Simulation summary

We ran PBEsol on Cu₂MgSiTe₃Se in Cm and found that its orientationally averaged effective hole mass (harmonic average) is 0.245 m₀, its G_Hill is 21.53 GPa, its VRH Young's modulus is 57.36 GPa, its Voigt-Reuss-Hill Poisson ratio ν_VRH is 0.332 and its longitudinal acoustic velocity (polycrystalline average) is 4.064 km s⁻¹.